When Ca3AsSb (space group Pmm2) (+1% biaxial strain in the (001) plane) is calculated with PBE, the first-shell As bond distance (max.) is 3.048 Å and the strain along the (001) plane normal is -0.637 %.